Compound	Space group	Case	Theory	Result
In2PN	P-4m2	neutral In vacancy, 32-atom cell	r²SCAN	net spin magnetic moment per cell 0.905 μ_B; maximum local spin moment 0.241 μ_B
Ni2GeSi	P21	(100) surface, 4.6 Å film	DFT-LDA	density of electronic states g(E) within roughly 0.2 eV on either side of the Fermi level 0.419 states/eV per atom